{"compound": "Sr2AgAuCo2Si4", "space_group": "#21", "method": "PBEsol", "longitudinal wave velocity of the polycrystalline aggregate [km s⁻¹]": 5.076, "polycrystalline transverse sound velocity [km s⁻¹]": 2.873, "θ_D^el [K]": 365.9}
{"compound": "ordered In0.25Ga0.75Sb0.25As0.75", "space_group": "#6", "method": "SevenNet-0 (machine-learned potential)", "longitudinal wave velocity of the polycrystalline aggregate [km s⁻¹]": 3.780, "polycrystalline transverse sound velocity [km s⁻¹]": 1.970, "θ_D^el [K]": 219.7}